DFT results

α-GaN, Al_Ga–O_N center by r²SCAN => lowest energy found relative to the nearest-neighbour configuration for defects 3.23 Å apart in charge state +1 0.04 eV, lowest energy found relative to the nearest-neighbour configuration for defects 3.73 Å apart in charge state +1 0.05 eV, lowest energy found relative to the nearest-neighbour configuration for defects 3.74 Å apart in charge state +1 0.05 eV, lowest energy found relative to the nearest-neighbour configuration for defects 4.54 Å apart in charge state +1 0.06 eV